{"compound": "Au1 Fe4 Ti1", "space_group": "F-43m, no. 216", "method": "r2SCAN", "states at Fermi level with spin-orbit coupling [per eV per atom]": 0.40}
{"compound": "Ir1 Sn1 Sr1", "space_group": "C2/m, no. 12", "method": "r2SCAN", "states at Fermi level with spin-orbit coupling [per eV per atom]": 0.40}